Calculated properties

Q: What does transition-state theory with Eckart tunneling on CCSD(T)//ωB97X-D3(BJ) give for the bimolecular gas-phase exchange ReF6 + BH3 → ReHF5 + BH2F (remark: not checked against measurements; strong spin-orbit coupling is left out; its basis overbinds saddles with such heavy atoms, so the barrier is probably too low)?
A: The common logarithm of the high-pressure limiting rate coefficient in cm³ molecule⁻¹ s⁻¹ at 100 °C is -17.3, the common logarithm of the high-pressure limiting rate coefficient in cm³ molecule⁻¹ s⁻¹ at 200 °C is -16.3, the common logarithm of the high-pressure limiting rate coefficient in cm³ molecule⁻¹ s⁻¹ at 300 °C is -15.6 and the common logarithm of the high-pressure limiting rate coefficient in cm³ molecule⁻¹ s⁻¹ at 400 °C is -15.1.

Task: estimate the transition-state theory with Eckart tunneling on PW6B95-D3(BJ)//ωB97X-D3(BJ) result for the gas-phase reaction TiCl3F + HF → TiCl2F2 + HCl (remark: the same calculation in ωB97M-V missed its lab check on rates).
Answer: common logarithm of the high-pressure limiting rate coefficient in cm³ molecule⁻¹ s⁻¹ at 100 °C -17.7, common logarithm of the high-pressure limiting rate coefficient in cm³ molecule⁻¹ s⁻¹ at 200 °C -16.8, common logarithm of the high-pressure limiting rate coefficient in cm³ molecule⁻¹ s⁻¹ at 300 °C -16.1 and common logarithm of the high-pressure limiting rate coefficient in cm³ molecule⁻¹ s⁻¹ at 400 °C -15.6

Q: What does transition-state theory with Eckart tunneling on ωB97M-V//ωB97X-D3(BJ) give for the gas-phase oxidative addition NbHCp2 + H2O → NbH2Cp2(OH) (remark: this method missed its lab check on rates; needs a change of spin, so may be far slower; may be far slower at low pressure)?
A: The decadic logarithm of the infinite-pressure rate coefficient in cm³ s⁻¹ molecule⁻¹ for the singlet route at 100 °C is -19.4, the decadic logarithm of the infinite-pressure rate coefficient in cm³ s⁻¹ molecule⁻¹ for the singlet route at 200 °C is -18.4, the decadic logarithm of the infinite-pressure rate coefficient in cm³ s⁻¹ molecule⁻¹ for the singlet route at 300 °C is -17.6 and the decadic logarithm of the infinite-pressure rate coefficient in cm³ s⁻¹ molecule⁻¹ for the singlet route at 400 °C is -17.0.

Q: What does transition-state theory with Eckart tunneling on PBE0-D3(BJ)//ωB97X-D3(BJ) (ωB97X-V for some structures) give for the bimolecular gas-phase exchange WO(CH3)F3 + Al(CH3)3 → WO(CH3)2F2 + Al(CH3)2F (remark: not checked against measurements; overstated, as the saddle lies below the reactants)?
A: The common logarithm of the high-pressure limiting rate coefficient in cm³ molecule⁻¹ s⁻¹ at 100 °C is -9.8, the common logarithm of the high-pressure limiting rate coefficient in cm³ molecule⁻¹ s⁻¹ at 200 °C is -10.8, the common logarithm of the high-pressure limiting rate coefficient in cm³ molecule⁻¹ s⁻¹ at 300 °C is -11.6 and the common logarithm of the high-pressure limiting rate coefficient in cm³ molecule⁻¹ s⁻¹ at 400 °C is -12.1.

Q: What does transition-state theory with Eckart tunneling on PBE0-D3(BJ)//ωB97X-D3(BJ) give for the bimolecular gas-phase exchange AlF3 + BBr3 → AlBrF2 + BBr2F (remark: not checked against measurements; in ωB97M-V at 300 °C it's limited by collisions, so only an upper bound; overstated, as the saddle lies below the reactants)?
A: The common logarithm of the high-pressure limiting rate coefficient in cm³ molecule⁻¹ s⁻¹ at 100 °C is -9.6, the common logarithm of the high-pressure limiting rate coefficient in cm³ molecule⁻¹ s⁻¹ at 200 °C is -9.5, the common logarithm of the high-pressure limiting rate coefficient in cm³ molecule⁻¹ s⁻¹ at 300 °C is -9.5 and the common logarithm of the high-pressure limiting rate coefficient in cm³ molecule⁻¹ s⁻¹ at 400 °C is -9.5.

Q: What does transition-state theory with Eckart tunneling on PBE0-D3(BJ)//ωB97X-D3(BJ) give for the gas-phase reaction BBr3 + PH3 → BBr2PH2 + HBr (remark: the same calculation in ωB97M-V missed its lab check on rates)?
A: The common logarithm of the high-pressure limiting rate coefficient in cm³ molecule⁻¹ s⁻¹ at 100 °C is -24.6, the common logarithm of the high-pressure limiting rate coefficient in cm³ molecule⁻¹ s⁻¹ at 200 °C is -22.2, the common logarithm of the high-pressure limiting rate coefficient in cm³ molecule⁻¹ s⁻¹ at 300 °C is -20.5 and the common logarithm of the high-pressure limiting rate coefficient in cm³ molecule⁻¹ s⁻¹ at 400 °C is -19.3.

Task: estimate the transition-state theory with Eckart tunneling on PW6B95-D3(BJ)//ωB97X-D3(BJ) result for the gas-phase reaction SiHCl3 + PH3 → PH2SiCl3 + H2 (remark: the same calculation in ωB97M-V missed its lab check on rates).
Answer: common logarithm of the high-pressure limiting rate coefficient in cm³ molecule⁻¹ s⁻¹ at 100 °C -44.0, common logarithm of the high-pressure limiting rate coefficient in cm³ molecule⁻¹ s⁻¹ at 200 °C -37.8, common logarithm of the high-pressure limiting rate coefficient in cm³ molecule⁻¹ s⁻¹ at 300 °C -33.6 and common logarithm of the high-pressure limiting rate coefficient in cm³ molecule⁻¹ s⁻¹ at 400 °C -30.6

Task: estimate the transition-state theory with Eckart tunneling on r2SCAN-D4//ωB97X-D3(BJ) result for the gas-phase reaction WOF4 + H2O2 → WO(OOH)F3 + HF (remark: the same calculation in ωB97M-V missed its lab check on rates).
Answer: common logarithm of the high-pressure limiting rate coefficient in cm³ molecule⁻¹ s⁻¹ at 100 °C -16.8, common logarithm of the high-pressure limiting rate coefficient in cm³ molecule⁻¹ s⁻¹ at 200 °C -16.2, common logarithm of the high-pressure limiting rate coefficient in cm³ molecule⁻¹ s⁻¹ at 300 °C -15.7 and common logarithm of the high-pressure limiting rate coefficient in cm³ molecule⁻¹ s⁻¹ at 400 °C -15.4

Task: estimate the transition-state theory with Eckart tunneling on ωB97M-V//ωB97X-D3(BJ) result for the gas-phase protolysis PtH2(MeCp)(CH3) + H2 → PtH3(MeCp) + CH4 (remark: this method missed its lab check on rates; part of the path wasn't followed, so the barrier may be higher).
Answer: common logarithm of the high-pressure limiting rate coefficient in cm³ molecule⁻¹ s⁻¹ at 100 °C -38.7, common logarithm of the high-pressure limiting rate coefficient in cm³ molecule⁻¹ s⁻¹ at 200 °C -33.0, common logarithm of the high-pressure limiting rate coefficient in cm³ molecule⁻¹ s⁻¹ at 300 °C -29.3 and common logarithm of the high-pressure limiting rate coefficient in cm³ molecule⁻¹ s⁻¹ at 400 °C -26.6

Q: What does transition-state theory with Eckart tunneling on CCSD(T)//ωB97X-D3(BJ) give for the gas-phase ligand exchange SiH3OCH3 + AlH3 → SiH4 + AlH2(CH3O) (remark: not checked against measurements; overstated, as the saddle lies below the reactants)?
A: The common logarithm of the high-pressure limiting rate coefficient in cm³ molecule⁻¹ s⁻¹ at 100 °C is -9.3, the common logarithm of the high-pressure limiting rate coefficient in cm³ molecule⁻¹ s⁻¹ at 200 °C is -9.6, the common logarithm of the high-pressure limiting rate coefficient in cm³ molecule⁻¹ s⁻¹ at 300 °C is -10.1 and the common logarithm of the high-pressure limiting rate coefficient in cm³ molecule⁻¹ s⁻¹ at 400 °C is -10.5.

Task: estimate the transition-state theory with Eckart tunneling on PBE0-D3(BJ)//ωB97X-D3(BJ) result for the gas-phase ligand exchange MoHCp(CO)3 + Zn(C2H5)2 → Mo(C2H5)Cp(CO)3 + ZnH(C2H5) (remark: not checked against measurements; a lower saddle may exist).
Answer: common logarithm of the high-pressure limiting rate coefficient in cm³ molecule⁻¹ s⁻¹ at 100 °C -42.0, common logarithm of the high-pressure limiting rate coefficient in cm³ molecule⁻¹ s⁻¹ at 200 °C -36.5, common logarithm of the high-pressure limiting rate coefficient in cm³ molecule⁻¹ s⁻¹ at 300 °C -32.9 and common logarithm of the high-pressure limiting rate coefficient in cm³ molecule⁻¹ s⁻¹ at 400 °C -30.3

Task: estimate the transition-state theory with Eckart tunneling on r2SCAN-D4//ωB97X-D3(BJ) result for the gas-phase reaction Ru(C2H5)Cp(CO)2 + SiF(OH)(OSiH3)2 → Ru(OSiF(OSiH3)2)Cp(CO)2 + C2H6 (second reactant: a molecular model of a silanol beside a fluoride; surface modeled: silica) (remark: not checked against measurements; one step's saddle wasn't found in DFT).
Answer: common logarithm of the high-pressure limiting rate coefficient in cm³ molecule⁻¹ s⁻¹ at 100 °C -33.2, common logarithm of the high-pressure limiting rate coefficient in cm³ molecule⁻¹ s⁻¹ at 200 °C -29.8, common logarithm of the high-pressure limiting rate coefficient in cm³ molecule⁻¹ s⁻¹ at 300 °C -27.6 and common logarithm of the high-pressure limiting rate coefficient in cm³ molecule⁻¹ s⁻¹ at 400 °C -26.0

Q: What does transition-state theory with Eckart tunneling on PBE0-D3(BJ)//ωB97X-D3(BJ) give for the gas-phase protolysis TaHCp2(OH)2 + H2O → TaCp2(OH)3 + H2 (remark: the same calculation in ωB97M-V missed its lab check on rates)?
A: The common logarithm of the high-pressure limiting rate coefficient in cm³ molecule⁻¹ s⁻¹ at 100 °C is -23.7, the common logarithm of the high-pressure limiting rate coefficient in cm³ molecule⁻¹ s⁻¹ at 200 °C is -21.5, the common logarithm of the high-pressure limiting rate coefficient in cm³ molecule⁻¹ s⁻¹ at 300 °C is -20.1 and the common logarithm of the high-pressure limiting rate coefficient in cm³ molecule⁻¹ s⁻¹ at 400 °C is -19.0.

Q: What does transition-state theory with Eckart tunneling on ωB97M-V//ωB97X-D3(BJ) give for the bimolecular gas-phase exchange Ga(C2H5)3 + SiCl(CH3)3 → Ga(C2H5)2Cl + Si(CH2CH3)(CH3)3 (remark: not checked against measurements)?
A: The common logarithm of the high-pressure limiting rate coefficient in cm³ molecule⁻¹ s⁻¹ at 100 °C is -32.0, the common logarithm of the high-pressure limiting rate coefficient in cm³ molecule⁻¹ s⁻¹ at 200 °C is -28.7, the common logarithm of the high-pressure limiting rate coefficient in cm³ molecule⁻¹ s⁻¹ at 300 °C is -26.5 and the common logarithm of the high-pressure limiting rate coefficient in cm³ molecule⁻¹ s⁻¹ at 400 °C is -24.9.

Task: estimate the transition-state theory with Eckart tunneling on PW6B95-D3(BJ)//ωB97X-D3(BJ) result for the gas-phase reaction W(CH3)6 + HCl → W(CH3)5Cl + CH4 (remark: the same calculation in ωB97M-V missed its lab check on rates).
Answer: common logarithm of the high-pressure limiting rate coefficient in cm³ molecule⁻¹ s⁻¹ at 100 °C -18.5, common logarithm of the high-pressure limiting rate coefficient in cm³ molecule⁻¹ s⁻¹ at 200 °C -17.6, common logarithm of the high-pressure limiting rate coefficient in cm³ molecule⁻¹ s⁻¹ at 300 °C -16.9 and common logarithm of the high-pressure limiting rate coefficient in cm³ molecule⁻¹ s⁻¹ at 400 °C -16.4

Task: estimate the transition-state theory with Eckart tunneling on r2SCAN-D4//ωB97X-D3(BJ) result for the gas-phase reaction Mo(N(CH3)2)4 + cyclo[NHSiH2NHSiH2] → Mo(cyclo[NSiH2NHSiH2])(N(CH3)2)3 + HN(CH3)2 (second reactant: a molecular model of a silazane ring of two Si; surface modeled: silicon nitride) (remark: not checked against measurements; a structure keeps a stray imaginary mode).
Answer: common logarithm of the high-pressure limiting rate coefficient in cm³ molecule⁻¹ s⁻¹ at 100 °C -22.0, common logarithm of the high-pressure limiting rate coefficient in cm³ molecule⁻¹ s⁻¹ at 200 °C -20.7, common logarithm of the high-pressure limiting rate coefficient in cm³ molecule⁻¹ s⁻¹ at 300 °C -19.8 and common logarithm of the high-pressure limiting rate coefficient in cm³ molecule⁻¹ s⁻¹ at 400 °C -19.1

Q: What does transition-state theory with Eckart tunneling on r2SCAN-D4//ωB97X-D3(BJ) give for the gas-phase reaction WCl4F2 + HF → WCl3F3 + HCl (remark: the same calculation in ωB97M-V missed its lab check on rates)?
A: The common logarithm of the high-pressure limiting rate coefficient in cm³ molecule⁻¹ s⁻¹ at 100 °C is -20.8, the common logarithm of the high-pressure limiting rate coefficient in cm³ molecule⁻¹ s⁻¹ at 200 °C is -19.1, the common logarithm of the high-pressure limiting rate coefficient in cm³ molecule⁻¹ s⁻¹ at 300 °C is -18.0 and the common logarithm of the high-pressure limiting rate coefficient in cm³ molecule⁻¹ s⁻¹ at 400 °C is -17.2.

Task: estimate the transition-state theory with Eckart tunneling on ωB97M-V//ωB97X-D3(BJ) result for the bimolecular gas-phase exchange HfF4 + SnCl4 → HfClF3 + SnCl3F (remark: not checked against measurements; overstated, as the saddle lies below the reactants).
Answer: common logarithm of the high-pressure limiting rate coefficient in cm³ molecule⁻¹ s⁻¹ at 100 °C -15.8, common logarithm of the high-pressure limiting rate coefficient in cm³ molecule⁻¹ s⁻¹ at 200 °C -14.2, common logarithm of the high-pressure limiting rate coefficient in cm³ molecule⁻¹ s⁻¹ at 300 °C -13.6 and common logarithm of the high-pressure limiting rate coefficient in cm³ molecule⁻¹ s⁻¹ at 400 °C -13.6

Task: estimate the transition-state theory with Eckart tunneling on PW6B95-D3(BJ)//ωB97X-D3(BJ) result for the gas-phase protolysis SiHI2OCH3 + CH3OH → SiI2(OCH3)2 + H2 (remark: the same calculation in ωB97M-V missed its lab check on rates).
Answer: common logarithm of the high-pressure limiting rate coefficient in cm³ molecule⁻¹ s⁻¹ at 100 °C -29.5, common logarithm of the high-pressure limiting rate coefficient in cm³ molecule⁻¹ s⁻¹ at 200 °C -26.6, common logarithm of the high-pressure limiting rate coefficient in cm³ molecule⁻¹ s⁻¹ at 300 °C -24.6 and common logarithm of the high-pressure limiting rate coefficient in cm³ molecule⁻¹ s⁻¹ at 400 °C -23.1

Q: What does transition-state theory with Eckart tunneling on PW6B95-D3(BJ)//ωB97X-D3(BJ) give for the bimolecular gas-phase exchange HfH2(CH3O)2 + AlH3 → HfH3(CH3O) + AlH2(CH3O) (remark: not checked against measurements; in ωB97M-V at 300 °C it's limited by the products' separation, so only an upper bound; overstated, as the saddle lies below the reactants; the pair may be trapped as a complex)?
A: The common logarithm of the high-pressure limiting rate coefficient in cm³ molecule⁻¹ s⁻¹ at 100 °C is -19.0, the common logarithm of the high-pressure limiting rate coefficient in cm³ molecule⁻¹ s⁻¹ at 200 °C is -16.8, the common logarithm of the high-pressure limiting rate coefficient in cm³ molecule⁻¹ s⁻¹ at 300 °C is -15.4 and the common logarithm of the high-pressure limiting rate coefficient in cm³ molecule⁻¹ s⁻¹ at 400 °C is -14.4.

Task: estimate the transition-state theory with Eckart tunneling on r2SCAN-D4//ωB97X-D3(BJ) result for the gas-phase silylation MoHCp(CO)3 + Si2H6 → Mo(SiH3)Cp(CO)3 + SiH4 (remark: not checked against measurements).
Answer: common logarithm of the high-pressure limiting rate coefficient in cm³ molecule⁻¹ s⁻¹ at 100 °C -51.1, common logarithm of the high-pressure limiting rate coefficient in cm³ molecule⁻¹ s⁻¹ at 200 °C -43.5, common logarithm of the high-pressure limiting rate coefficient in cm³ molecule⁻¹ s⁻¹ at 300 °C -38.5 and common logarithm of the high-pressure limiting rate coefficient in cm³ molecule⁻¹ s⁻¹ at 400 °C -34.9

Q: What does transition-state theory with Eckart tunneling on PW6B95-D3(BJ)//ωB97X-D3(BJ) give for the gas-phase protolysis MoH2(EtCp)2 + N2H4 → MoH(NH2NH)(EtCp)2 + H2 (remark: the same calculation in ωB97M-V missed its lab check on rates)?
A: The common logarithm of the high-pressure limiting rate coefficient in cm³ molecule⁻¹ s⁻¹ at 100 °C is -48.9, the common logarithm of the high-pressure limiting rate coefficient in cm³ molecule⁻¹ s⁻¹ at 200 °C is -41.7, the common logarithm of the high-pressure limiting rate coefficient in cm³ molecule⁻¹ s⁻¹ at 300 °C is -37.0 and the common logarithm of the high-pressure limiting rate coefficient in cm³ molecule⁻¹ s⁻¹ at 400 °C is -33.7.

Task: estimate the transition-state theory with Eckart tunneling on r2SCAN-D4//ωB97X-D3(BJ) result for the gas-phase silylation Co(tmeda)Cl2 + SiHCl3 → Co(SiCl3)(tmeda)Cl + HCl (tmeda: tetramethylethylenediamine) (remark: not checked against measurements).
Answer: common logarithm of the high-pressure limiting rate coefficient in cm³ molecule⁻¹ s⁻¹ at 100 °C -34.8, common logarithm of the high-pressure limiting rate coefficient in cm³ molecule⁻¹ s⁻¹ at 200 °C -30.7, common logarithm of the high-pressure limiting rate coefficient in cm³ molecule⁻¹ s⁻¹ at 300 °C -28.0 and common logarithm of the high-pressure limiting rate coefficient in cm³ molecule⁻¹ s⁻¹ at 400 °C -26.1

Q: What does transition-state theory with Eckart tunneling on PW6B95-D3(BJ)//ωB97X-D3(BJ) give for the gas-phase ligand exchange Ta(N(CH3)2)5 + AlH(CH3)2 → TaH(N(CH3)2)4 + Al(N(CH3)2)(CH3)2 (remark: not checked against measurements; in ωB97M-V at 300 °C it's limited by collisions, so only an upper bound; overstated, as the saddle lies below the reactants)?
A: The common logarithm of the high-pressure limiting rate coefficient in cm³ molecule⁻¹ s⁻¹ at 100 °C is -9.5, the common logarithm of the high-pressure limiting rate coefficient in cm³ molecule⁻¹ s⁻¹ at 200 °C is -9.5, the common logarithm of the high-pressure limiting rate coefficient in cm³ molecule⁻¹ s⁻¹ at 300 °C is -9.4 and the common logarithm of the high-pressure limiting rate coefficient in cm³ molecule⁻¹ s⁻¹ at 400 °C is -9.4.

Task: estimate the transition-state theory with Eckart tunneling on CCSD(T)//ωB97X-D3(BJ) result for the gas-phase ligand exchange SiH2I2 + BBr3 → SiHBrI2 + BHBr2 (remark: not checked against measurements; its basis overbinds saddles with such heavy atoms, so the barrier is probably too low).
Answer: common logarithm of the high-pressure limiting rate coefficient in cm³ molecule⁻¹ s⁻¹ at 100 °C -26.6, common logarithm of the high-pressure limiting rate coefficient in cm³ molecule⁻¹ s⁻¹ at 200 °C -24.3, common logarithm of the high-pressure limiting rate coefficient in cm³ molecule⁻¹ s⁻¹ at 300 °C -22.8 and common logarithm of the high-pressure limiting rate coefficient in cm³ molecule⁻¹ s⁻¹ at 400 °C -21.7

Task: estimate the transition-state theory with Eckart tunneling on PW6B95-D3(BJ)//ωB97X-D3(BJ) result for the gas-phase abstraction Al(N(CH3)2)3 + NH2 → Al(CH3NCH2)(N(CH3)2)2 + NH3 (remark: in ωB97M-V at 300 °C it's limited by collisions, so only an upper bound; overstated, as the saddle lies below the reactants).
Answer: common logarithm of the high-pressure limiting rate coefficient in cm³ molecule⁻¹ s⁻¹ at 100 °C -9.2, common logarithm of the high-pressure limiting rate coefficient in cm³ molecule⁻¹ s⁻¹ at 200 °C -9.2, common logarithm of the high-pressure limiting rate coefficient in cm³ molecule⁻¹ s⁻¹ at 300 °C -9.1 and common logarithm of the high-pressure limiting rate coefficient in cm³ molecule⁻¹ s⁻¹ at 400 °C -9.1

Q: What does transition-state theory with Eckart tunneling on r2SCAN-D4//ωB97X-D3(BJ) give for the gas-phase ligand exchange Ir(EtCp)(cod) + AlH3 → IrH(cod) + AlH2(EtCp) (cod: 1,5-cyclooctadiene) (remark: not checked against measurements; in ωB97M-V at 300 °C it's limited by the products' separation, so only an upper bound; one step's saddle wasn't found in DFT)?
A: The common logarithm of the high-pressure limiting rate coefficient in cm³ molecule⁻¹ s⁻¹ at 100 °C is -24.7, the common logarithm of the high-pressure limiting rate coefficient in cm³ molecule⁻¹ s⁻¹ at 200 °C is -20.7, the common logarithm of the high-pressure limiting rate coefficient in cm³ molecule⁻¹ s⁻¹ at 300 °C is -18.2 and the common logarithm of the high-pressure limiting rate coefficient in cm³ molecule⁻¹ s⁻¹ at 400 °C is -16.4.

Task: estimate the transition-state theory with Eckart tunneling on PW6B95-D3(BJ)//ωB97X-D3(BJ) result for the gas-phase protolysis TaH3Cp2 + HI → TaH2Cp2I + H2 (remark: the same calculation in ωB97M-V missed its lab check on rates).
Answer: common logarithm of the high-pressure limiting rate coefficient in cm³ molecule⁻¹ s⁻¹ at 100 °C -17.7, common logarithm of the high-pressure limiting rate coefficient in cm³ molecule⁻¹ s⁻¹ at 200 °C -16.6, common logarithm of the high-pressure limiting rate coefficient in cm³ molecule⁻¹ s⁻¹ at 300 °C -15.8 and common logarithm of the high-pressure limiting rate coefficient in cm³ molecule⁻¹ s⁻¹ at 400 °C -15.3

Q: What does transition-state theory with Eckart tunneling on ωB97M-V//ωB97X-D3(BJ) give for the gas-phase reaction Hf(CH3O)2(OH)2 + H2O → Hf(CH3O)(OH)3 + CH3OH (remark: this method missed its lab check on rates; overstated, as the saddle lies below the reactants)?
A: The common logarithm of the high-pressure limiting rate coefficient in cm³ molecule⁻¹ s⁻¹ at 100 °C is -13.2, the common logarithm of the high-pressure limiting rate coefficient in cm³ molecule⁻¹ s⁻¹ at 200 °C is -13.4, the common logarithm of the high-pressure limiting rate coefficient in cm³ molecule⁻¹ s⁻¹ at 300 °C is -13.5 and the common logarithm of the high-pressure limiting rate coefficient in cm³ molecule⁻¹ s⁻¹ at 400 °C is -13.5.

Task: estimate the transition-state theory with Eckart tunneling on PW6B95-D3(BJ)//ωB97X-D3(BJ) result for the gas-phase reaction GeH(OH)3 + H2O → Ge(OH)4 + H2 (remark: the same calculation in ωB97M-V missed its lab check on rates).
Answer: common logarithm of the high-pressure limiting rate coefficient in cm³ molecule⁻¹ s⁻¹ at 100 °C -35.2, common logarithm of the high-pressure limiting rate coefficient in cm³ molecule⁻¹ s⁻¹ at 200 °C -31.0, common logarithm of the high-pressure limiting rate coefficient in cm³ molecule⁻¹ s⁻¹ at 300 °C -28.1 and common logarithm of the high-pressure limiting rate coefficient in cm³ molecule⁻¹ s⁻¹ at 400 °C -26.0

Q: What does transition-state theory with Eckart tunneling on r2SCAN-D4//ωB97X-D3(BJ) give for the gas-phase protolysis WOFI3 + HI → WOI4 + HF (remark: the same calculation in ωB97M-V missed its lab check on rates)?
A: The common logarithm of the high-pressure limiting rate coefficient in cm³ molecule⁻¹ s⁻¹ at 100 °C is -21.2, the common logarithm of the high-pressure limiting rate coefficient in cm³ molecule⁻¹ s⁻¹ at 200 °C is -19.8, the common logarithm of the high-pressure limiting rate coefficient in cm³ molecule⁻¹ s⁻¹ at 300 °C is -18.8 and the common logarithm of the high-pressure limiting rate coefficient in cm³ molecule⁻¹ s⁻¹ at 400 °C is -18.1.

Q: What does transition-state theory with Eckart tunneling on ωB97M-V//ωB97X-D3(BJ) give for the gas-phase ligand exchange Hf(N(CH3)2)3Cp + SiH2Cl2 → Hf(N(CH3)2)2CpCl + SiH2ClN(CH3)2 (remark: not checked against measurements; overstated, as the saddle lies below the reactants)?
A: The common logarithm of the high-pressure limiting rate coefficient in cm³ molecule⁻¹ s⁻¹ at 100 °C is -18.2, the common logarithm of the high-pressure limiting rate coefficient in cm³ molecule⁻¹ s⁻¹ at 200 °C is -18.0, the common logarithm of the high-pressure limiting rate coefficient in cm³ molecule⁻¹ s⁻¹ at 300 °C is -17.9 and the common logarithm of the high-pressure limiting rate coefficient in cm³ molecule⁻¹ s⁻¹ at 400 °C is -17.8.